Calculated properties

Crystal, Case, Functional, Remark, Result
amorphous InGaZnO4 of low density (5.53 g/cm³), "In atom (bonded to 5 O at 2.05 to 2.27 Å), defect-free, quenched sample 4", r2SCAN with semicore states, "such values missed their lab check, which had only other elements; a learned potential made the glass; the sign means little, as η is near 1", ¹¹⁵In quadrupolar coupling constant C_Q 257 MHz
amorphous SiO2 with 4.1 OH per 100 Å² of surface, "tricarbonyl(1,3-cyclohexadiene)ruthenium adsorbed on a full inhibitor layer of bis(dimethylamino)dimethylsilane (bound by SiMe2(NMe2)2 + H* → SiC4H12N* + C2H7N; 2.1 per nm²), less one molecule per cell,, 1.45 nm² cell, gas at 10 Pa", transition-state theory on rev-vdW-DF2//r2SCAN+rVV10, not checked against measurements; one patch of a glass that a learned potential made; the reference layer relaxed to a lower form; the slab has a lower form; with estimated vibrations, "log10 θeq of the intact molecule at 250 °C, neglecting reactions -8.9"
baddeleyite (ZrO2), Ti_{i} center, r2SCAN with HSE06 band edges, a lower state may be missing; a charge may not be stable, q_min (lowest stable charge state) -2 e
the aqueous cleavage of the Si-N bond of Si(NH2)F2-NHSiH3 (a cluster model of silicon nitride) by acid hydrolysis with H3O⁺, "3 further explicit waters, etchant at 1 mol/L, associative path", PBE0-D3(BJ)/SMD//B3LYP-D4, "this method missed its lab check; the change with temperature is unreliable; probably overstates the barrier, as another protonated group would leave first; ωB97M-V's Si-N barriers are far below those from measured etch rates", log10 of the per-bond transition state theory rate in s⁻¹ at 80 °C in 1 M etchant 5.8; log10 of the per-bond transition state theory rate in s⁻¹ at 160 °C in 1 M etchant 5.6
β-Si3N4(0001) surface with 6.0 NH2 groups and 6.0 NH groups per nm², "etch step (*N)2(*NH)Si(OH) + HCl(g) → (*N)2SiCl(OH)···*NH2 (HCl adding across the Si-N back bond (to *NH)), 1.50 nm² cell", rev-vdW-DF2//r2SCAN+rVV10, not checked against measurements, energy of adsorption before reaction (negative = favourable) -0.58 eV
gaseous CrF2, name: chromium difluoride, r2SCAN-D4//ωB97X-D3(BJ), not checked against measurements; an electronic state is unsure, anion vertical electron detachment energy (VEDE) 2.13 eV
aqueous cleavage of the Ge-N bond of Ge(OH)3-NHGeH3 (a cluster model of germanium oxynitride) by HF2⁻, "3 further explicit waters, etchant at 1 mol/L, an alternative to the lowest path found, associative path", r2SCAN-D4/SMD//B3LYP-D4, this method missed its lab check, Gibbs free energy barrier at 25 °C (largest rise from the reactants or any preceding minimum) 32.4 kJ/mol
reaction Ru(C2H5)Cp(CO)2* + H* → Ru(C2H5)(CO)2* + CpH* on Ru(0001) precovered with 7.5 H per nm², 1.59 nm² cell, harmonic transition-state theory on rev-vdW-DF2, "this method missed its lab check on clean surfaces' barriers; a lower path, on which other bonds change too, may exist; DFT didn't follow the whole path; may be too fast, as any rise to the separated fragments isn't counted", "log10 of the forward rate constant in s⁻¹ at 200 °C, per site at unit coverages -2.4; log10 of the forward rate constant in s⁻¹ at 300 °C, per site at unit coverages 0.4; log10 of the forward rate constant in s⁻¹ at 400 °C, per site at unit coverages 2.5"